DFT results

| formula | symmetry | theory | remark | result |
|---|---|---|---|---|
| intermetallic EuCuGa2 | Cmcm, orthorhombic | DFT (r2SCAN) | - | net moment 0.00 μB per atom |
| magnesium palladium phosphide (Mg2Pd5P2) | P4/mmm, tetragonal | DFT (r2SCAN) | metallic, and in good metals electrons carry most of the heat | bulk over shear modulus 2.91; longitudinal sound speed 5.13 km/s; transverse sound speed 2.49 km/s; mean sound speed 2.80 km/s; Debye temperature 336 K; minimum lattice thermal conductivity 0.91 W/(m K) |
| intermetallic Ti2Zn3In3 | Pmmm, orthorhombic | DFT (r2SCAN) | - | states at the Fermi level per eV per atom of its element (Ti 3d) 0.99; states at the Fermi level per eV per atom of its element (Zn 3d) 0.008; states at the Fermi level per eV per atom of its element (In 5s) 0.009; states at the Fermi level per eV per atom of its element (In 5p) 0.12 |
| rubidium thallium telluride (RbTlTe5) | Cm, monoclinic | r²SCAN+rVV10 | - | distance to the next valence band 0.87 eV |
| C5H4O3 | P21/c | r²SCAN+rVV10 | - | mean Bader basin volume (C) 9.4 Å³; mean Bader basin volume (H) 4.6 Å³; mean Bader basin volume (O) 15.9 Å³ |
| strontium silver zirconium selenide (Sr2AgZrSe5) | Cmc21, orthorhombic | r²SCAN+rVV10 | - | nearest neighbours (Ag–Se) 2.52 Å; nearest neighbours (Zr–Se) 2.67 Å; nearest neighbours (Sr–Se) 3.06 Å |
| Hf3NiPt2GaAl2 | Amm2, orthorhombic | DFT (r2SCAN) | - | absorption of a small sphere in water (400 to 700 nm) 13 μm²/μm³; absorption of a small sphere in water (700 to 1350 nm) 3.8 μm²/μm³ |
| ZnInAlTe2Se2 | P1, triclinic | r²SCAN+rVV10 shifted to the HSE06 gap | - | refractive index at 589 nm (at 53° from c) 2.97; refractive index at 589 nm (at 19° from a) 3.02; refractive index at 589 nm (at 34° from b) 3.17 |